{"compound": "BaHfSe3", "space_group": "Cmcm", "method": "r2SCAN+rVV10", "calculated density [g/cm³]": 6.81, "formation energy with respect to competing phases [meV/atom]": 36, "cohesive energy Ec [eV per atom]": 5.31}
{"compound": "H3Ti4", "space_group": "P-4m2", "method": "r2SCAN", "calculated density [g/cm³]": 4.16, "formation energy with respect to competing phases [meV/atom]": 38, "cohesive energy Ec [eV per atom]": 4.00, "Fermi-level density of states [per eV per atom]": 0.65}
{"compound": "CrF6MgRb2", "space_group": "I4/mmm", "method": "r2SCAN+U", "calculated density [g/cm³]": 4.18, "formation energy with respect to competing phases [meV/atom]": 24}
{"compound": "cubic perovskite strontium zirconium trioxide", "method": "r2SCAN", "calculated density [g/cm³]": 5.28, "formation energy with respect to competing phases [meV/atom]": 51, "cohesive energy Ec [eV per atom]": 6.74, "observed": "density 5.48 g/cm³ (cubic perovskite, pycnometry)"}
{"compound": "Ba3CaRu2O9", "space_group": "P63/mmc", "method": "r2SCAN", "calculated density [g/cm³]": 6.01, "formation energy with respect to competing phases [meV/atom]": -74, "cohesive energy Ec [eV per atom]": 5.47}
{"compound": "FeO7S2", "space_group": "C2", "method": "r2SCAN+U", "calculated density [g/cm³]": 3.07}
{"compound": "L12 Ni3Ti", "space_group": "Pm-3m", "system": "no spin", "method": "r2SCAN", "calculated density [g/cm³]": 8.16, "cohesive energy Ec [eV per atom]": 5.11, "Fermi-level density of states [per eV per atom]": 0.185}
{"compound": "MgTi10H8", "space_group": "I4/mmm", "method": "PBE", "calculated density [g/cm³]": 4.15, "formation energy with respect to competing phases [meV/atom]": 55, "cohesive energy Ec [eV per atom]": 4.07, "Fermi-level density of states [per eV per atom]": 0.95}
{"compound": "Br4MnRb2", "space_group": "P4/mmm", "method": "r2SCAN+U", "calculated density [g/cm³]": 3.28, "formation energy with respect to competing phases [meV/atom]": 96}
{"compound": "HgI2 (mercury diiodide)", "space_group": "Cmc2_1", "method": "rev-vdW-DF2", "calculated density [g/cm³]": 6.37, "observed": "density 6.094 g/cm³ (β (yellow, orthorhombic))"}
{"compound": "CF2NSc3", "space_group": "P2_1/m", "method": "r2SCAN+rVV10", "calculated density [g/cm³]": 3.78, "formation energy with respect to competing phases [meV/atom]": 30, "cohesive energy Ec [eV per atom]": 6.41}
{"compound": "alpha′-NaO5V2", "method": "r2SCAN", "calculated density [g/cm³]": 3.51, "formation energy with respect to competing phases [meV/atom]": -19, "cohesive energy Ec [eV per atom]": 5.65, "observed": "NaO5V2 (α', Pmn21): density 3.42 g/cm³ (directly measured density)"}